Simulation summary

the scandium uranium oxide ScUO4 (R-3m) was studied in r2SCAN, where its E_form equals -3.63 eV atom⁻¹. the cobalt nickel nitride Co3NiN (Pm-3m) was studied in PBE, where its magnetization M equals 1.03 μB/atom. Within HSE06, TcBr3 (technetium tribromide) (P-62m) is found to have a calculated VBM–CBM gap of 1.40 eV. Within r2SCAN, Tl3MnFeSe4 (C2) is found to have a cell volume per atom of 28.4 A^3/atom. the cesium gold aluminum arsenide Cs2AuAlAs2 (P42/m) was studied in HSE06, where its calculated VBM–CBM gap equals 1.97 eV. Within r²SCAN+U, the sodium iron platinum oxide Na3FePtO5 (C2/m) is found to have an E_form of -1.51 eV atom⁻¹. Within r²SCAN+rVV10, Li4Sr3Ge2N6 (C2/m) is found to have a magnetization M of 0.00 μB/atom. SrGe(BO3)2 (R-3) was studied in HSE06, where its E_form equals -2.48 eV atom⁻¹.